DFT results

[r2SCAN + SOC] SrCuScSe2S (Cmcm), free holes (remark: The undoped crystal's own electrons and holes change the coefficient by 10 μV/K or more up to 10¹⁸ per cm³ at 900 K, and the second set's often at heavier doping and lower temperature too. Those values hang on the gap, and on giving electrons and holes the same relaxation time. r2SCAN usually makes a gap too narrow. HSE06 gives these bands a gap of 1.57 eV): Seebeck coefficient at 600 K (doping 1e+18 per cm³) = 568 μV/K, Seebeck coefficient at 600 K (doping 1e+19 per cm³) = 372 μV/K, Seebeck coefficient at 600 K (doping 1e+20 per cm³) = 199 μV/K, Seebeck coefficient at 600 K (doping 1e+21 per cm³) = 94 μV/K
[r2SCAN + SOC] magnesium hafnium titanium nitride (Mg2HfTiN4) (P2/m), free holes (remark: The undoped crystal's own electrons and holes change the coefficient by 10 μV/K or more up to 10¹⁸ per cm³ at 900 K, and the second set's often at heavier doping and lower temperature too. Those values hang on the gap, and on giving electrons and holes the same relaxation time. r2SCAN usually makes a gap too narrow. HSE06 gives these bands a gap of 1.54 eV): Seebeck coefficient at 600 K (doping 1e+18 per cm³) = 624 μV/K, Seebeck coefficient at 600 K (doping 1e+19 per cm³) = 429 μV/K, Seebeck coefficient at 600 K (doping 1e+20 per cm³) = 250 μV/K, Seebeck coefficient at 600 K (doping 1e+21 per cm³) = 122 μV/K
[HSE06 + SOC] thallium dihydrogen phosphite (TlH2PO3) (Pna2_1), n-type carriers: Seebeck coefficient at 600 K (doping 1e+18 per cm³) = -564 μV/K, Seebeck coefficient at 600 K (doping 1e+19 per cm³) = -367 μV/K, Seebeck coefficient at 600 K (doping 1e+20 per cm³) = -181 μV/K, Seebeck coefficient at 600 K (doping 1e+21 per cm³) = -51 μV/K
[HSE06 + SOC] pyrite-type silicon diarsenide (Pa-3), free holes: Seebeck coefficient at 600 K (doping 1e+18 per cm³) = 11 μV/K, Seebeck coefficient at 600 K (doping 1e+19 per cm³) = 11 μV/K, Seebeck coefficient at 600 K (doping 1e+20 per cm³) = 11 μV/K, Seebeck coefficient at 600 K (doping 1e+21 per cm³) = 8 μV/K
[r2SCAN + SOC] SrB4O7 (Pmn21), electrons: Seebeck coefficient at 600 K (doping 1e+18 per cm³) = -639 μV/K, Seebeck coefficient at 600 K (doping 1e+19 per cm³) = -442 μV/K, Seebeck coefficient at 600 K (doping 1e+20 per cm³) = -252 μV/K, Seebeck coefficient at 600 K (doping 1e+21 per cm³) = -103 μV/K
[r2SCAN + SOC] intermetallic Na2AuBi (Cmcm), n-type carriers (remark: The undoped crystal's own electrons and holes change the coefficient by 10 μV/K or more up to 10¹⁸ per cm³ at 300 K, up to 10¹⁹ at 600 K and up to 10²⁰ at 900 K, and the second set's often at heavier doping and lower temperature too. Those values hang on the gap, and on giving electrons and holes the same relaxation time. r2SCAN usually makes a gap too narrow. HSE06 gives these bands a gap of 0.39 eV): Seebeck coefficient at 600 K (doping 1e+18 per cm³) = -12 μV/K, Seebeck coefficient at 600 K (doping 1e+19 per cm³) = -226 μV/K, Seebeck coefficient at 600 K (doping 1e+20 per cm³) = -152 μV/K, Seebeck coefficient at 600 K (doping 1e+21 per cm³) = -60 μV/K
[r2SCAN + SOC] barium yttrium gallium sulfide (Ba2YGaS5) (P-1), n-type carriers: Seebeck coefficient at 600 K (doping 1e+18 per cm³) = -531 μV/K, Seebeck coefficient at 600 K (doping 1e+19 per cm³) = -334 μV/K, Seebeck coefficient at 600 K (doping 1e+20 per cm³) = -153 μV/K, Seebeck coefficient at 600 K (doping 1e+21 per cm³) = -33 μV/K
[HSE06 + SOC] Ba5As2OS (Cmc2_1), n-type carriers: Seebeck coefficient at 600 K (doping 1e+18 per cm³) = -497 μV/K, Seebeck coefficient at 600 K (doping 1e+19 per cm³) = -302 μV/K, Seebeck coefficient at 600 K (doping 1e+20 per cm³) = -129 μV/K